Calculated properties

Calculations on Bi16Sc15MoO48 (space group R3, rhombohedral) with r2SCAN yield a modulus of rigidity of 42 GPa and an elastic modulus of 108 GPa.
Calculations on the TmZr5 (11-21) surface (space group P-62m, hexagonal) with r2SCAN yield a surface formation energy of 1.65 J/m².
Calculations on a Cu interstitial defect (Cu(i)) in AsS (space group Pbcn, orthorhombic) with r2SCAN+rVV10, against HSE06's band edges yield a defect donor level below the conduction band edge of 0.37 eV and a depth of the deepest CTL from the closest band edge of 0.37 eV.
With r2SCAN, we obtain for the Ti2GaGe3 (001) surface (space group Amm2, orthorhombic) (remark: on the second side of (001), next to Ge and Ti) an E_ads(dissociated N2, adjacent fragments, r2SCAN) of -0.90 eV.
With r2SCAN, with faces that a learned potential relaxed and DFT didn't, we obtain for Sr5Au2O8 (space group I4/mmm) an energy of formation of a 5 nm nanocrystal based on surface slabs optimised with an ML potential instead of DFT of -2.068 eV/atom.
Calculations on the Ga self-interstitial (Ga(i)) in Ga2MoO6 (space group P42/mnm, tetragonal) with the study of a defect in HSE06 (with r2SCAN's lattice and size correction) yield a deepest defect level from the nearest band edge (HSE06) of 0.12 eV.
Calculations on the (10-11) surface of Pd8Ge2As (space group R-3c) with r2SCAN yield a surface formation energy of 1.30 J/m².
With r2SCAN+rVV10, we obtain for ordered SnTe0.75S0.25 (space group P2/c, monoclinic) a net magnetization of 0.00 Bohr magnetons per atom.